crystal, space group, case, theory, remark, result, experimental value
β-NaS, -, "+1% strain along [0001], no Poisson relaxation", PBE+D4, -, strain energy Es 0.347 meV atom⁻¹; stress along the uniaxial loading direction (positive for tension) 0.516 GPa, -
Ag2La, Imma, -, PBEsol+D3(BJ), -, average DOS within approximately ±0.2 eV of the Fermi level 0.815 states/eV per atom, -
ZnGeN2, P3m1, lattice fixed to that of ZnSiN2, PBEsol, -, average nearest-neighbor distance 1.833 Å; mean radius of the first coordination shell around the germanium site 1.760 Å, -
TaTiGe4, F222, -, revPBE, -, mean atomic volume 17 A^3/atom, -
alpha-CsSnI3, Pm-3m, +1.2% uniaxial strain along [111], GLLB-SC, -, theoretical direct band gap 0.802 eV, -
GaAl2N3, C222, "+3% biaxial strain in the (100) plane, other dimensions held", LDA, -, harmonic average of the effective mass of holes over crystal directions 0.560 m0, -
Al2GaBAs4, Cm, -, r2SCAN, -, harmonic average of the effective mass of holes over crystal directions 0.238 m0, -
TaScBa2O6, P4/mmm, (001) in-plane biaxial strain of -3.6%, PBE, doubtful, ⟨ε∞⟩ 5.056; long-wavelength index of refraction (isotropic average) 2.249, -
Fe4Ti5Sb4, R3m, -, PBE, -, maximum local spin moment 0.480 Bohr magnetons, -
wurtzite CuCl, P63mc, -, PBE+D3(BJ), -, theoretical band gap 0.6 eV, CuCl (F-43m): band gap 3.31 eV
In3Mg, Pm-3m, -, WC, -, average DOS within approximately ±0.2 eV of the Fermi level 0.392 states/eV per atom; mean carrier speed at the Fermi energy 12.71 10⁵ m/s, -
TiZrBa2O6, P4/mmm, -, r2SCAN, doubtful, me* 0.73 m0, -